Computed values

DFT-r2SCAN predicts that a Zn atom (bonded to 4 O; 3.89 Å from the defect) at an O vacancy (charge 0; the missing O was bonded to 3 Ga; nearest metals Ga at 1.5 Å, Ga at 1.5 Å, Ga at 2.4 Å, Ga at 2.9 Å and Ga at 3.3 Å) in a-Ga-Zn-O (cation ratio Ga:Zn = 5:1) (remark: not checked against measurements; a learned potential made the glass; with the core hole its sign may differ) has an initial-state Zn 1s binding-energy shift (relative to its element's mean in the defect-free film) of -0.29 eV and an initial-state Zn 1s binding-energy shift (relative to the same atom without the defect) of -0.06 eV.

DFT-r2SCAN predicts that a Zn atom (bonded to 4 O; 2.55 Å from the defect) at interstitial H (charge +1; as a hydroxyl; nearest metals Zn at 2.5 Å, Zn at 2.6 Å, Zn at 2.6 Å, Zn at 2.7 Å and Zn at 2.7 Å) in a-Ga-Zn-O (cation ratio Ga:Zn = 1:5) (remark: not checked against measurements; a learned potential made the glass; includes a lasting rearrangement of the glass; without the cell's charged background, about 0.2 eV higher per unit of positive charge; with the core hole its sign may differ) has an initial-state Zn 1s binding-energy shift (relative to its element's mean in the defect-free film) of 0.46 eV and an initial-state Zn 1s binding-energy shift (relative to the same atom without the defect) of 0.16 eV.

DFT-r2SCAN gives a Zn atom (bonded to 4 O; 3.94 Å from the defect) at interstitial H (charge +1; as a hydroxyl; nearest metals Ga at 2.4 Å, Zn at 2.4 Å, Ga at 2.7 Å, Ga at 2.7 Å and Zn at 2.9 Å) in a-Ga-Zn-O (cation ratio Ga:Zn = 1:1) (remark: not checked against measurements; a learned potential made the glass; includes a lasting rearrangement of the glass; without the cell's charged background, about 0.2 eV higher per unit of positive charge; with the core hole its sign may differ) an initial-state Zn 1s binding-energy shift (relative to its element's mean in the defect-free film) of -0.15 eV and an initial-state Zn 1s binding-energy shift (relative to the same atom without the defect) of 0.02 eV.

DFT-r2SCAN predicts that a Zn atom (neighbours O at 1.95, 1.99, 2.04 and 2.07 Å; nearest metal Zn at 2.81 Å; 2.44 Å from the defect) at interstitial H (charge +1; as a hydroxyl; nearest metals Zn at 2.4 Å, Zn at 2.4 Å, Zn at 2.5 Å, Zn at 2.5 Å and In at 3.0 Å) in a-In-Zn-O (cation ratio In:Zn = 1:3) (remark: not checked against measurements; a learned potential made the glass; includes a lasting rearrangement of the glass; without the cell's charged background, about 0.2 eV higher per unit of positive charge; with the core hole its sign may differ) has an initial-state Zn 1s binding-energy shift (relative to its element's mean in the defect-free film) of 0.08 eV and an initial-state Zn 1s binding-energy shift (relative to the same atom without the defect) of 0.35 eV.